DFT results

r2SCAN predicts that crystalline InAs (F-43m) containing 6.25 Sn_As impurities per hundred As sites (1.1×10²¹ cm⁻³) (non-SOC calculation, ordered array of charge-neutral dopants, undoped r2SCAN+rVV10 cell parameters) (remark: not checked against measurements; the mass is rough, as the band is strongly mixed) has a carrier group velocity at the Fermi surface divided by that of the pristine host band, corrected for the array's zone folding of 1.03.

r2SCAN on HSE06 geometries predicts that a substitutional N impurity at the O site next to a substitutional N impurity at the O site in baddeleyite (ZrO2) (charge +2, spin 1, on the O site with 3 Zr at a mean 2.09 Å and the O site with 3 Zr at a mean 2.09 Å, about C1 symmetry, nucleus: Zr with 6 O at 2.07 to 2.26 Å and 1 N at 2.28 Å, 2.28 Å from the atom with the most spin) (remark: the ground state is unsure) has a quadrupolar coupling constant of ⁹¹Zr of 26.1 MHz and a site spin magnetisation (Voronoi-cell integration) of 0.038 electrons.

r2SCAN+rVV10 predicts that the reaction SiCl4 → SiCl3* + Cl* (dissociative adsorption) on unpassivated monoclinic HfO2(-111) surface (surface supercell of 1.31 nm²) has a change in zero-point energy on adsorption, before reaction of 0.03 eV and a ZPE correction to the reaction energy, separated reactants → product of 0.03 eV.

HSE06 on r2SCAN geometries gives an O atom (bonded to 2 Ga and 1 Zn; 3.46 Å from the defect) at interstitial H (charge -1; as a hydroxyl; nearest metals Zn at 2.5 Å, Ga at 2.5 Å, Zn at 2.6 Å, Ga at 2.7 Å and Zn at 2.8 Å) in amorphous GaZnO_x (Ga/Zn = 1/2) (remark: such values missed their lab check; a learned potential made the glass; it may ionize in a larger cell; metals trap two of the electrons, and in HSE06 such forms are almost never as stable as charge +1) a ¹⁷O quadrupolar coupling constant C_Q of 5.86 MHz.

r2SCAN gives a substitutional Ge impurity at the Al site next to a substitutional B impurity at the Al site in wurtzite AlN (P63mc, No. 186) (charge state -1) (remark: such values missed their lab check) an initial-state N 1s core-level shift ΔEB with respect to the perfect crystal for the atom at 4.4 Å from the defect centre of -0.59 eV.

r2SCAN predicts that wurtzite AlN with Zn on 8.33% of the cation sites and Ti on 8.33% of the cation sites ((0001) film at 0% biaxial strain, one quasi-random Al40Zn4Ti4N48 cell, lowest unconstrained path found for polarization reversal in 48 formula units) (remark: not checked against measurements) has a polarisation switching barrier of 78.2 meV per formula unit.

DD-PBE0 on HSE06 geometries gives a B vacancy defect in h-BN (P63/mmc, No. 194) (at the measured lattice, charge 0, spin 1/2, about C2v symmetry, nucleus: N with 3 B at 1.44 to 1.45 Å, 2.38 Å from the atom with the most spin, mean of 4 alike) (remark: may be spin-contaminated; the sign means little, as η is near 1) a ¹⁴N nuclear quadrupole coupling constant of -0.38 MHz.

HSE06 gives a neighbouring Nb_W + P_Se defect pair in a free-standing 2H-WSe2 monolayer (remark: depends on the cell's size; such values missed their lab check) an E(0/-) - E_VBM of 0.55 eV, an E_CBM - E(0/-) of 1.53 eV and a position of the 0/-1 defect transition level relative to E_vac of -4.93 eV.

r2SCAN predicts that an O atom (bonded to 2 Ga and 1 Zn; 3.90 Å from the defect) at interstitial H (charge -1; as H on metal; nearest metals Ga at 1.7 Å, Zn at 1.8 Å, Ga at 2.2 Å, Zn at 3.0 Å and Ga at 3.1 Å) in amorphous GaZnO_x (Ga/Zn = 2/1) (remark: not checked against measurements; a learned potential made the glass; usually not the lowest form at this charge; without the cell's charged background, about 0.2 eV higher per unit of positive charge; with the core hole its sign may differ) has an O 1s binding energy shift in the initial-state approximation, relative to the O mean in the pristine film of -0.07 eV and an initial-state O 1s core-level binding energy shift relative to the same atom in the defect-free structure of -0.11 eV.

r2SCAN+rVV10 gives the band of the bend of OH bonded to Si (mixed with the motion of the slab's own bonds; the 3rd highest in wavenumber of 3 such; one mode per cell) at the reacting site before the step O-H* + SiMe3(NMe2) → O-SiMe2(NMe2)* + CH4 on a-SiO2 terminated by OH at an areal density of 4.1 nm⁻² (simulation cell of 1.5 nm²) (remark: not checked against measurements; one small patch, and a learned potential made the glass; less sure, as it couples to atoms that were held) an infrared intensity per cell for polarization perpendicular to the surface of 14 km/mol.

PBEsol gives diffusion of the pair of substitutional Cl and a vacancy on Cu sites along the Σ5 (310)[001] symmetric tilt grain boundary in θ-CuAl2 (remark: not checked against measurements; the defect's lowest form includes an antisite, and might come apart) an E_seg relative to the same defect in bulk CuAl2 (negative = bound) of -1.02 eV.

rev-vdW-DF2//r2SCAN+rVV10 gives the reaction SiH2CH3* → SiH(CH3)* + H* (decomposition of an adsorbed fragment; the group's H moves to a surface Ge atom that is two bonds from its site, and its Si atom bonds to a surface Ge atom that is two bonds from its site) at the two atoms of one dimer (Ge-SiH2CH3 and Ge-H) on otherwise clean Ge(001)-2×1 (2.56 nm² cell) (remark: r2SCAN+rVV10 missed its lab check on barriers; may be too high, as neighbouring dimers tilt alike at a saddle) an E_act of 0.92 eV and a reverse barrier of 0.70 eV.

r2SCAN predicts that a substitutional Hf impurity at the Al site next to a substitutional Ge impurity at the Al site in α-Al2O3 (charge state -2) (remark: such values missed their lab check, which had only other elements) has an Al 2p core-electron binding energy shift ΔCEBE referenced to defect-free bulk (initial-state model, mean of 3 atoms at a distance of 3.2 Å from the defect centre) of -0.83 eV and an initial-state Al 2p core-level shift ΔEB with respect to the perfect crystal for the atom at 3.8 Å from the defect centre of -0.88 eV.

RPBE//rev-vdW-DF2 gives AlH(CH3)2* → Al(CH3)2* + H* on Al/Ir-terminated IrAl(110) with 7.8 preadsorbed CH3 per nm² (A = 1.02 nm²) (remark: the surface itself rearranges; the layer rearranges into a higher form than its reference, and a lower one may exist; the clean surface was searched harder than the layer; it binds differently on the clean surface; the clean surface's value is doubtful) a change in apparent activation energy relative to the clean surface, both measured from the gas phase of 3.76 eV.

BEEF-vdW on rev-vdW-DF2 geometries gives an ordered monolayer of the phosphonic acid C12H27O3P (R-PO(OH)2 → RPO3H* + ½ H2, R = dodecyl) on bare WC(0001), ending in W (3.9 molecules per nm², 2 per cell) (remark: this kind of calculation missed its lab check; such changes were mostly too negative) a work-function modification Δϕ due to the coating of -2.64 eV.

RPBE at r2SCAN's lattice predicts that an interstitial O atom next to an interstitial F atom in zinc-blende SiGe (an ordered alloy, charge +1, Cs symmetry, local vibrational mode: the 2nd highest of 5, mainly a stretch of Si-F) has a harmonic wavenumber for a supercell of 64 lattice sites with single-k-point sampling of 645 cm⁻¹.

RPBE-D3(0) on r2SCAN+rVV10 geometries gives one Cl atom interacting with a free-standing 1H-WSe2 monolayer containing one V_Se on its top face (incident from below, resting where it lands) a total spin magnetic moment of 1 Bohr magnetons.

r2SCAN+rVV10 predicts that a zero-bias MIM junction of FE Hf0.5Zr0.5O2(001) (Pca2_1) with Mo(110) on both sides (8 cation planes thick, ordered alloy, bcc Mo strained to fit the film, single domain, polarization counted from cubic fluorite, with Sn in place of all the outermost cations at its top interface, polarized away from the top interface) (remark: not checked against measurements; an interface reacted) has a change in conduction band offset at the top electrode relative to the stoichiometric interface of 0.81 eV.

r2SCAN on HSE06 geometries predicts that a C vacancy defect next to a substitutional Ga impurity at the Si site in 4H-SiC (P63mc, No. 186) (4H polytype, charge 0, spin 1/2, on the hexagonal site of Si and the quasi-cubic site of C, about Cs symmetry, nucleus: Si with 4 C at 1.88 to 1.91 Å, 3.05 Å from the atom with the most spin) (remark: the isotropic part lacks core polarization) has a ²⁹Si Fermi contact term of -22.1 MHz and an axial spin-dipolar term b of the ²⁹Si A-tensor (A∥ = a_iso + 2b) of -2.52 MHz.

r2SCAN predicts that an additional antimony atom in the amorphous Ni60Nb40 matrix (relaxed from the largest voids, site-averaged) (remark: not checked against measurements; a learned potential made the glass) has an incorporation energy with respect to bulk Sb of 0.43 eV and an insertion energy at the transition state of the easiest hop, with respect to bulk Sb of 2.10 eV.

RPBE on rescaled rev-vdW-DF2 geometries gives Zn substituted for one Ti atom 4.2 Å below the TiN(100) surface (remark: the same calculation in rev-vdW-DF2 missed its lab check on pure metals) a formation energy of substitutional Zn on the Ti site (referenced to the elemental solids) of 3.94 eV.

LAK on r2SCAN geometries predicts that an O atom (bonded to 1 In and 2 Ga at 1.85 to 2.19 Å) in amorphous InGaO_x (In/Ga = 1/5) (melt-quench model no. 5, without defects) (remark: such values missed their lab check; a learned potential made the glass) has a ¹⁷O quadrupolar coupling constant C_Q of 5.35 MHz.

B3LYP-D4/C-PCM gives the fifth transition state in the aqueous cleavage of the Si-O bond of Si(NH2)3-OSiH3 (a cluster model of silicon oxynitride) by HF with H3PO4 (3 further explicit waters, etchant at 1 mol/L, its parts already together, associative path; at this point: Si-O breaks and 2 H transfers) a Si–O(leaving group) distance of 2.921 Å and an absolute value of the imaginary frequency of 66 cm⁻¹.

HISS predicts that Al at the Si site near the Si3N4-on-Al0.25Ga0.75N polar-face interfaces (0.8 Å into the amorphous Si3N4 from interface 2, the N face, (000-1), of Al0.25Ga0.75N against Si3N4, at a site bonded to 4 N) (remark: one site in one model; the same calculation in HSE06 missed its lab check) has a 0/-1 CTL relative to the Al0.25Ga0.75N VBM of 1.44 eV.

r2SCAN predicts that a Zn atom (with a share of the trapped electrons; neighbours O at 1.85 and 2.36 Å; nearest metal Ga at 2.39 Å; 1.89 Å from the defect) at an O vacancy (charge 0; the missing O was bonded to 2 Ga and 1 Zn; nearest metals Ga at 1.7 Å, Zn at 1.9 Å, Ga at 2.9 Å, Ga at 3.0 Å and Ga at 3.6 Å) in amorphous Ga-Zn oxide (Ga:Zn = 1:1) (remark: a learned potential made the glass; includes a lasting rearrangement of the glass) has an excess s-electron population in the atomic sphere over that of the same atom in the absence of the defect of 0.16.

HSE06 on r2SCAN geometries predicts that a Zn atom (bonded to 4 O; 3.71 Å from the defect) at an O vacancy (charge 0; the missing O was bonded to 2 In and 1 Ga; nearest metals In at 1.6 Å, Ga at 1.7 Å, In at 2.4 Å, Zn at 3.3 Å and In at 3.6 Å) in amorphous mixed oxide of indium, gallium and zinc in the atomic proportions 5:1:6 (remark: such values missed their lab check; a learned potential made the glass; it may ionize in a larger cell) has a ⁶⁷Zn quadrupolar coupling constant C_Q of 20.1 MHz.

harmonic transition-state theory on r2SCAN+rVV10//rev-vdW-DF2 predicts that the step HI* → H* + I* on the Si-terminated TaSi2(10-12) surface with an I precoverage of 6.5 nm⁻² (A = 1.53 nm²) (remark: the same calculation in rev-vdW-DF2 missed its lab check on clean surfaces' barriers; the surface itself rearranges; an adsorbed state may be short-lived; the barrier may be too high, as the path starts above the reactants' lowest state; the layer rearranges into a higher form than its reference, and a lower one may exist; the search may have missed a lower arrangement of the layer) has a log10(k1/s⁻¹), forward step, T = 200 °C of -1.0, a log10(k1/s⁻¹), forward step, T = 300 °C of 1.3 and a log10(k1/s⁻¹), forward step, T = 400 °C of 2.9.

r2SCAN-D4/SMD//B3LYP-D4 with no outer waters gives the aqueous conversion of [Ce(C2O4)(H2O)7]⁺ (capped square antiprismatic, doublet, ligand bound by 2 carboxyl O) to [Ce(C2O4)(H2O)5]⁺ (capped trigonal prismatic, doublet, ligand bound by 2 carboxyl O) (balanced by liquid water; ligand, in any protonation state: oxalate) (remark: not checked against measurements; Ce's f orbital was held fixed, which can move it by several kJ/mol) a standard Gibbs energy difference (products − reactants) at 25 °C of 8.9 kJ mol⁻¹.

HISS gives an O vacancy defect next to a substitutional Y impurity at the Zr site in HfZrO4 (Pc, No. 7) (O position, neighbour shell 1 Hf + 2 Zr averaging 2.11 Å, spin moment 1 μB at q = 0, 0 μB at q = -1, metastable at q = -1) (remark: the pair isn't bound at some charges; this method missed its lab check) an E(0/-) - E_VBM of 5.12 eV and an E_CBM - E(0/-) of 1.38 eV.

HISS gives an O vacancy holding one H in amorphous In-Sn oxide (In:Sn = 1:1) (EF at the CBM, chemical potentials referenced to ½O2 and ½H2) (remark: a learned potential made the glass; not checked against measurements; some of its traps are shallow in r2SCAN, and may ionise in a larger cell; at some sites another trap is over 1 eV lower) a SD of E_form over sites (charge state -1) of 0.88 eV.

r2SCAN-D4/SMD//B3LYP-D4 predicts that the aqueous cleavage of the In-O bond of InCl2(H2O)-OIn(OH)2(H2O) (a cluster model of In2O3) by H3PO4 (3 further explicit waters, etchant at 1 mol/L, a path on which the metal first binds the new group) (remark: this method missed its lab check; the change with temperature is unreliable; the metal has fewer neighbors than in many solids, so may react far more easily than its film; the metal may hold too few waters; ωB97M-V's barriers on metals are below measured ones; forms with a further bridge, which can be much lower, were left out) has a log10 of the per-bond transition state theory rate in s⁻¹ at 80 °C in 1 M etchant of 8.0 and a log10 of the per-bond transition state theory rate in s⁻¹ at 160 °C in 1 M etchant of 8.8.

PBEsol with a finer k-mesh on r2SCAN+rVV10 geometries predicts that a shorted capacitor of tetragonal (P4mm) PbZr0.5Ti0.5O3 (001) between Ru(0001) electrodes (11 cation planes thick, ending in (Zr,Ti)O2, ordered alloy, hcp Ru strained to fit the film, abrupt single-domain model) (remark: the same calculation in r2SCAN+rVV10 missed its lab check; includes any change in the interface's bonding) has a change in electron Schottky barrier height on polarization reversal (P away from minus toward the electrode) of 0.25 eV.